First-principles data

compound	symmetry	case	theory	remark	result
one potassium atom on free-standing monolayer 1H-MoSe2 with a vacancy of one molybdenum and all its six selenium neighbours	-	-	r2SCAN+rVV10	this method missed its lab check; the empty opening is metastable	binding energy at the most stable site, relative to the free atom (positive = bound) 3.44 eV; ΔETS for atom permeation, referenced to the gas-phase atom -2.47 eV; most favourable site energy per K atom relative to bulk K -2.52 eV; ΔETS for passing through the sheet (ref. bulk K) -1.55 eV; lowest-energy-site energy with respect to an adatom on the pristine monolayer -1.83 eV; transition-state energy for passing through the sheet, relative to an adatom on the pristine sheet -0.86 eV
copper dialuminide (CuAl2)	I4/mcm, tetragonal	Mn-O pair (Mn on Cu's site and interstitial O), θ phase, supercell of 96 sites, pair separation 5.69 Å, no common host neighbour, O coordinated by 4 Al	r2SCAN	not checked against measurements; the functionals find different magnetic states	Eb (positive if bound) -0.022 eV
Cu	Fm-3m	Mn-P pair (Mn on Cu's site and P on Cu's site), 108-site supercell, 2.56 Å apart, on lattice sites 2.53 Å apart, sharing 4 host neighbours	RPBE on rescaled r2SCAN geometries	the same calculation in r2SCAN missed its lab check on indium's pairs in Cu and Ag	Eb (positive if bound) 0.104 eV
ruthenium (Ru)	P6_3/mmc, hexagonal	Cu-O pair (Cu on Ru's site and interstitial O), 96-site supercell, pair separation 2.83 Å, 3 common host neighbors, O coordinated by 4 Ru	PBEsol on rescaled r2SCAN geometries	not checked against measurements; the interaction reaches far, so further shells and periodic images may matter; may not be converged with the k-mesh	Eb (positive if bound) 0.019 eV
cobalt (Co)	Fm-3m, cubic	H-O pair (interstitial H and interstitial O), 108-site supercell, H–O distance 4.31 Å, no shared host neighbors, H coordinated by 6 Co and O by 6 Co	r2SCAN	not checked against measurements; r2SCAN overstates cobalt's moment	Eb (positive if bound) -0.001 eV
Nb	Im-3m	H-O pair (interstitial H and interstitial O), 108-site supercell	PBEsol on rescaled r2SCAN geometries	not checked against measurements	Eb of the most stable configuration found (Eb > 0 for attraction) 0.064 eV
one Br atom on free-standing graphene with a divacancy whose 4 rim atoms are replaced by O	-	-	HSE06-D3(BJ) on r2SCAN+rVV10 geometries	barely checked against measurements	binding energy at the most stable site (relative to the free atom, positive if bound) 1.18 eV; E(adsorbed) − E(sheet) − ½E(Br2), deepest site -0.03 eV; relative stability vs an adatom on the pristine sheet at the deepest site (negative = more stable) -0.60 eV
one V atom on free-standing monolayer 1H-MoSe2 with one Mo vacancy	-	-	r2SCAN+rVV10	this method missed its lab check	binding energy at the most stable site, relative to the free atom (positive = bound) 10.87 eV; ΔETS for atom permeation, referenced to the gas-phase atom -5.11 eV; most favourable site energy per V atom relative to bulk V -5.96 eV; ΔETS for passing through the sheet (ref. bulk V) -0.20 eV; lowest-energy-site energy with respect to an adatom on the pristine monolayer -8.90 eV; transition-state energy for passing through the sheet, relative to an adatom on the pristine sheet -3.13 eV